Simulation summary

According to DFT (r2SCAN), Sc₄As₃Se (No. 221) has a formation energy of -1.69 eV per atom. According to DFT (r2SCAN), Hf₃Be₂C₄ (No. 166) has a magnetic moment of 0.00 μB per atom. At the r2SCAN, from the optical spectrum level, ZnGa₃Al₂As₆ (No. 157) shows a plasma energy of the free electrons of 2.41 eV. According to Boltzmann equation in PET-MAD, on a structure that the potential relaxed and DFT didn't, with Na's mass set to 6.5, NaRhGe₂O₆ (No. 162) (temperature: 300, mass of: Na, mass: 6.5) has a share of the lattice thermal conductivity that is tunnelling between modes at 300 K by the Boltzmann equation in a learned potential, with one element's mass changed of 6.20 %, a share of the heat-carrying phonons' scattering that is by four-phonon collisions at 300 K by the Boltzmann equation in a learned potential, with one element's mass changed of 15.9 %, a free path beyond which half of the heat is carried at 300 K by the Boltzmann equation in a learned potential, with one element's mass changed of 15.5 nm, a lattice thermal conductivity along a at 300 K by the Boltzmann equation in a learned potential, with one element's mass changed of 10.19 W/(m K), a lattice thermal conductivity along b at 300 K by the Boltzmann equation in a learned potential, with one element's mass changed of 10.19 W/(m K) and a lattice thermal conductivity along c at 300 K by the Boltzmann equation in a learned potential, with one element's mass changed of 0.72 W/(m K).